First-principles data

Hf2SnS5Se, neutral Hf vacancy (next to 6 S) in a sheet, 27-atom cell | DFT-LDA (remark: doubtful) | conduction band minimum below the vacuum level: 5.41 eV
C3NH5Br, sheet | TASK | conduction band minimum below the vacuum level: 2.40 eV
orthorhombic ordered HgSe0.6Te0.4(010) surface in Imm2, thickness t = 11.1 Å | GGA-PBEsol | conduction band minimum below the vacuum level: 4.77 eV
Sr2FeO3 in Immm, (001) surface, 12.4 Å film | r2SCAN meta-GGA | conduction band minimum below the vacuum level: 1.34 eV
Tl2ZnSiTe4 in I-42m, (100) surface, 12.5 Å film | vdW-DF2 | conduction band minimum below the vacuum level: 4.94 eV
trigonal AsBaO6Sb(11-20) surface in P312, thickness t = 10.3 Å | GGA-PBEsol | conduction band minimum below the vacuum level: 4.47 eV
CsAuSe3 in C2/c, (010) surface, 13.1 Å film | r2SCAN+rVV10 | conduction band minimum below the vacuum level: 3.84 eV
tetragonal Ga2PoSe4(100) surface in I4/m, thickness t = 11.3 Å | LAK | conduction band minimum below the vacuum level: 4.56 eV